Computed values

orthorhombic CrZrVHfN4 (Pmm2)
functional: hybrid DFT (HSE06)
total magnetic moment per atom: 0.64 μ_B/atom

Ir2CoAl (P3m1)
functional: MS0
total magnetic moment per atom: 0.43 μ_B/atom

trigonal InNiRbCl6(11-20) surface (P312), 9.5 Å thick
functional: r²SCAN+rVV10
total magnetic moment per atom: 0.22 μ_B/atom

tetragonal MnCoCaGe2 (I-4m2)
functional: PBEsol+SOC
total magnetic moment per atom: 0.47 μ_B/atom

orthorhombic Ni2Co6Fe (Immm)
functional: DFT (r2SCAN)
total magnetic moment per atom: 1.70 μ_B/atom

MnFe2Ni (P4mm), (110) surface, 5.2 Å film
functional: DFT (r2SCAN)
total magnetic moment per atom: 2.61 μ_B/atom

Co2Ni2GeSi3 (Fmm2)
functional: DFT (r2SCAN)
total magnetic moment per atom: 0.12 μ_B/atom

monoclinic Pt2CoFe(010) surface (Cm), 8.0 Å thick
functional: DFT (PBEsol)
total magnetic moment per atom: 1.43 μ_B/atom

dinickel silicide, (100) surface slab, ≈8 Å thick, Ni → Co substitution at the outermost Ni sites
functional: hybrid DFT (HSE06)
total magnetic moment per atom: 0.19 μ_B/atom

orthorhombic MnInF3(100) surface (Ama2), 8.1 Å thick
functional: HISS
remark: not the ground state
total magnetic moment per atom: 1.00 μ_B/atom

tetragonal PtCo2Rh(100) surface (I-4m2), 7.4 Å thick
functional: hybrid DFT (HSE06)
total magnetic moment per atom: 1.50 μ_B/atom

tetragonal Fe2BaSe4(100) surface (I4/m), 11.5 Å thick
functional: DFT (r2SCAN)
total magnetic moment per atom: 0.86 μ_B/atom